Fe2CoAl (F-43m) by r2SCAN meta-GGA → magnetisation μ0M 1.54 T, spin polarization of the density of states at the Fermi level -56 %